DFT results

formula & symmetry & system & theory & remark & result \\
\hline
aqueous etching of the Si–O linkage of the cluster Si(OH)$_{3}$-OB(OH)$_{2}$, modelling borosilicate glass, by two HF molecules & - & associative route in 1 M pre-associated etchant with 3 extra explicit solvent waters & ωB97M-V/SMD//B3LYP-D4 & this method missed its lab check; the change with temperature is unreliable & Gibbs energy barrier at 80 °C (largest rise from the reactants or any minimum reached first) 70.3 kJ/mol; log10 of the Eyring rate per bond in s⁻¹ (80 °C, 1 mol/L of preassociated etchant) 2.5 \\
bare Si0.5Ge0.5(100), with buckled dimers (p(2×2)) & - & Ti atom (in Cl3Ti; bonded to 3 Cl, and to 2 Ge and 2 Si of the surface) of reacted TiCl4 (split into Cl3Ti (on Ge and Si) and Cl (on Si)), coverage 0.82 per nm² & r²SCAN ΔSCF on r²SCAN+rVV10 geometries & not checked against measurements; one random arrangement of the alloy; other products may be lower; less sure for a transition metal in a compound & initial-state part of the Ti 2p3/2 shift (relative to Ti bonded to 4 Cl in gaseous TiCl4) -0.81 eV \\
θ-Al$_{2}$O$_{3}$ & - & substitutional Si impurity at the Al site complexed with a substitutional Hf impurity at the Al site, energetically preferred configuration in each charge state & r2SCAN & not checked against measurements & lowest principal value of the elastic dipole (positive if it expands the crystal) (charge 0) 8.9 eV; middle principal value of the elastic dipole (positive if it expands the crystal) (charge 0) 16.0 eV; highest principal value of the elastic dipole (positive if it expands the crystal) (charge 0) 29.5 eV \\
Cl atom adsorbed on the Al-terminated Ni$_{2}$Al$_{3}$(10$\bar{1}$1) surface & - & - & RPBE//rev-vdW-DF2 & the same calculation in rev-vdW-DF2 missed its lab check on binding energies & harmonic free energy of adsorption at 10 Pa (200 °C) -3.01 eV; harmonic free energy of adsorption at 10 Pa (300 °C) -2.81 eV; harmonic free energy of adsorption at 10 Pa (400 °C) -2.60 eV \\
O_i point defect near the interface of a-Al$_{2}$O$_{3}$ on a-SiO$_{2}$ & - & interface 2, depth 0.1 Å into a-SiO$_{2}$, CN(Al) = 1 and CN(O) = 1 for charge +1, CN(Al) = 3 for charge -2 & r2SCAN & one site in one model; one charge is only metastable; not converged with the cell's size; the same calculation in HSE06 missed its lab check & transition level above valence band of amorphous Al2O3 (+1/0) -0.95 eV \\
4H-SiC & P63mc & P on Si's site next to a vacancy of Si, on the hexagonal site of Si and the quasi-cubic site of Si, net spin 3 μB at charge 0 and 2 μB at charge -1, in a metastable form at charge 0 & r2SCAN & from an extrapolated curve; such barriers missed their lab check, and real ones can be far lower & classical capture barrier from the configuration-coordinate curves (electron capture at charge 0) 1.04 eV \\
F at the Ru(0001)/TiN(111) coincidence interface with N-terminated TiN & - & interfacial solute density of one atom per 1.01 nm², 16:13 surface cells in coincidence at 13.9°, TiN side strained by 0.3% and 0.3% & RPBE & the same calculation in r2SCAN missed its lab check; an idealized interface, with no sites tried inside the TiN & Rice-Wang change in the work of separation per solute atom (negative if embrittling) (solute on the Ru fracture surface) -2.66 eV \\
uncovered (110) face of molybdenum & - & band of the skeletal bend at C bonded to two C, Mo and N (mixed with the symmetric Mo-N stretch of NH bonded to C and two Mo; the 3rd highest in wavenumber of 3 such; one mode per cell) at the reacting site after the step aniline → NHPh* + H* (aniline dissociates at a bond to H), cell area 1.1 nm² & r²SCAN+rVV10 & such values missed their lab check in r2SCAN+rVV10; the product may have lower forms & harmonic wavenumber 471 cm-1; harmonic wavenumber with D in place of H 436 cm-1 \\
octafluorocyclobutane adsorbed on fluorinated bixbyite Y2O3(111), with 3.1 bridging F per nm² & - & intact molecule, surface coverage 0.52 nm^-2 & rev-vdW-DF2//r²SCAN+rVV10 & not checked against measurements & adsorption energy (negative if bound) -0.44 eV \\
ZnO & - & substitutional Na impurity at the Zn site complexed with a substitutional Al impurity at the Zn site, energetically preferred configuration in each charge state & HSE06 & not checked against measurements & change in formation energy at a hydrostatic volume change of -1.5% (charge 0) 14 meV; change in formation energy at a hydrostatic volume change of +1.5% (charge 0) -18 meV; change in formation energy at -2% biaxial strain in the (001) plane (charge 0) 54 meV; change in formation energy at +2% biaxial strain in the (001) plane (charge 0) -75 meV; change in formation energy at -1% strain under uniaxial stress along [100] in the most favourable orientation (charge 0) 2 meV; change in formation energy at +1% strain under uniaxial stress along [100] in the most favourable orientation (charge 0) -20 meV \\
C-type La$_{2}$O$_{3}$ & - & interstitial N atom & DD-RSH-CAM & a lower state may be missing; r2SCAN misplaces the host's 4f levels; the host's gap may be too wide; this method missed its lab check & transition level above valence band (+3/+2) 1.87 eV; transition level below conduction band (+3/+2) 4.35 eV; transition level above valence band (+2/0) 3.05 eV; transition level below conduction band (+2/0) 3.17 eV; transition level above valence band (0/-1) 3.73 eV; transition level below conduction band (0/-1) 2.49 eV \\
Ir(CH$_{2}$CHCH$_{2}$)(CO)$_{3}$ adsorbed on Ir(211) already carrying 7.7 NH adsorbates per square nanometre & - & surface cell area 1.82 nm² & rev-vdW-DF2 & an adsorbed state may be short-lived; it may split as it lands & net Bader charge on the adsorbate -0.67 e; work function change on adsorption 0.62 eV; highest harmonic wavenumber of the adsorbate 3091 cm-1 \\
HfZrO$_{4}$ & Pc, No. 7 & substitutional Y impurity at the Hf site complexed with a substitutional Al impurity at the Zr site, polar orthorhombic phase, Hf and Zr in alternate (001) planes, charge -1, spin 1/2, about C1 symmetry, nucleus: Y with 7 O at 2.14 to 2.43 Å, part of the defect, 2.43 Å from the atom with the most spin & HSE06 & this charge is never the stable one & net spin on the atom (in its Voronoi cell) -0.003 electrons; net p spin on the atom (in its PAW sphere) -0.001 electrons; net d spin on the atom (in its PAW sphere) -0.004 electrons \\
diffusion of subsurface Cl toward the Co/Si-terminated CoSi$_{2}$(110) surface & - & 1.2 Cl/nm², most stable site at 2.15–4.3 Å depth → most stable site at depth ≤ 2.15 Å & rev-vdW-DF2 & not checked against measurements; metastable, as a structure with a displaced host atom lies over 1 eV lower; a lower route may have been missed; the saddle leads to a state with a displaced host atom; not the effective barrier, as the route passes a lower minimum that would trap the atom & energy of the saddle point relative to the starting site (without zero-point energy) 0.49 eV \\
reaction 5 Ti(CH3)2Cp2(g) + 3/2 Si3H8(g) → Ti5Si3(s) + 10 CpH(g) + 5 C2H4(g) + 3 H2(g) + 3/2 SiH4(g) & - & - & r²SCAN+rVV10//rev-vdW-DF2 & this method missed its lab check, putting depositions too far uphill & electronic reaction energy 9.53 eV; reaction free energy with each gas at 1 bar (200 °C) 0.05 eV; reaction free energy with each gas at 1 bar (300 °C) -1.78 eV; reaction free energy with each gas at 1 bar (400 °C) -3.56 eV \\
bare (110)-oriented RuAl surface & - & ordered monolayer of the alkyne C20H38 (R-C≡CH → RCC* + ½ H2, R = octadecyl), coverage 3.99 molecules nm⁻², 1 per surface cell & BEEF-vdW on rev-vdW-DF2 geometries & this kind of calculation missed its lab check; r2SCAN+rVV10's magnetism here may be an artefact; such changes were mostly too negative & change in work function on coating -0.64 eV \\